SrGe2I6 in C2/m, nanosheet, 1 layer by r²SCAN+rVV10 → mean distance to the nearest neighbour 3.032 Å, height between the outermost atoms 3.724 Å, lattice constant a 4.374 Å, lattice constant b 22.99 Å